At the r²SCAN level, an ultrathin sheet of ordered ReS0.5Se1.5 shows a density of states within about 0.2 eV of the Fermi level of 0.265 states/eV per atom.
According to GGA-PBEsol, Zr2MoN3 (space group P-3m1, trigonal) (under uniaxial strain of -2.4% in the [0001] direction) has a volume of 11.0 Å³/atom.
According to r²SCAN, Hf2Nb3N5 (space group R-3m) (at 10 GPa) has a change in volume of -3.078 %.
According to GGA-PBE, MgAl2 (space group Cmcm) has a volume of 18.3 Å³/atom.
At the rigid-ion Morse (force field) level, SnGeSi2O8 (space group P1, triclinic) (under uniaxial strain of +1.5% in the [001] direction) (remark: doubtful) shows a volume of 20.4 Å³/atom.
According to GGA-PBE, CaMgH4 (space group P21/m, monoclinic) (-1.5% (010) biaxial strain) has a volume of 10.5 Å³/atom.
According to GGA-PBEsol, Cu3Au-type Ni3Pt has a magnetic moment of 0.61 μB/atom. In experiments on it, the saturation moment per atom is 0.38 μB (Cu3Au type (L1_2), ordered, annealed, ordered; extrapolated to 0 K).
At the GGA-PBEsol level, MgTaNbO6 (space group P42nm, tetragonal) (+0.75% (001) biaxial strain) shows a lattice constant a of 4.761 Å, a lattice constant c of 9.124 Å, a density of 6.329 g/cm³, a mean distance to the nearest neighbour of 1.990 Å, a shortest distance from Mg to its first shell of neighbours of 2.095 Å and a longest distance from Mg to its first shell of neighbours of 2.108 Å.
According to GGA-PBE, PtNi3GeSi3 (space group Pm, monoclinic) (+2% (001) biaxial strain) has a density of states within about 0.2 eV of the Fermi level of 0.277 states/eV per atom.
At the GGA-PBE level, ReMoO6 (space group Cmmm) (+0.75% biaxial strain in the (100) plane) shows a longest distance from Mo to its first shell of neighbours of 1.937 Å and a strain normal to the (100) plane of -0.236 %.
According to PET-MAD-S 1.6 (machine-learned potential), CSi5 (space group P3m1, trigonal) has an elastic constant C44 of 60.37 GPa.
According to DFT-LDA, Na3PS4 (sodium tetrathiophosphate) (space group P-421c, tetragonal) (pressure: 1.5 GPa) has a lowest optical phonon at the zone centre (negative if imaginary) of 14.98 cm⁻¹ and a mean electronic relative permittivity of 4.719.
According to DFT-LDA, an ultrathin sheet of GeSe (germanium(II) selenide) (both in-plane lattice constants changed by +1%) has an energy relative to the unstrained cell of 1.672 meV/atom and a mean in-plane stress, positive in tension of 0.485 N/m.
According to GGA-PBEsol, Na3AlGeSe (space group Ima2, orthorhombic) has a density of 2.758 g/cm³, a mean distance to the nearest neighbour of 2.746 Å, a lattice constant a of 6.121 Å, a lattice constant b of 13.73 Å, a lattice constant c of 7.093 Å and a mean distance from the Ge site to its 2 nearest neighbours of 2.500 Å.
At the r²SCAN level, CoNiSi (space group F-43m, cubic) shows a volume of 12.7 Å³/atom.
According to HSE, AlCl3 (aluminium trichloride) (space group Pm-3m, cubic) has a calculated smallest direct gap of 2.568 eV.